DFT results

Within SCAN, AgAlSiO4 (space group I-4) is found to have a ΔE_f of -2.58 eV per atom.
MnCoSi4 (space group No. 123) was studied in MACE-MPA-0 (machine-learned potential), where its ΔE_f equals -0.33 eV per atom.
NaLi3Br4 (space group Pm-3m) was studied in DFT (PBEsol), where its ΔE_f equals -1.65 eV per atom.
Within HSE06 hybrid DFT, CoRu3Pd4Si4 (space group I-42m) (remark: doubtful) is found to have a ΔE_f of -0.51 eV per atom.
Within PET-MAD-S 1.6 (machine-learned potential), ZnPbAsSb (space group No. 9) is found to have a ΔE_f of -0.07 eV per atom.
Within DFT (PBEsol), CdSc2S4 (space group No. 111) is found to have a ΔE_f of -1.33 eV per atom.
Within HSE06 hybrid DFT, Mg7Ga (space group No. 225) (remark: doubtful: it includes the strain energy of another functional's geometry) is found to have a ΔE_f of -0.01 eV per atom.
Rb3SbSe4 (space group No. 217) was studied in PET-OMAD-S (machine-learned potential), where its ΔE_f equals -0.82 eV per atom.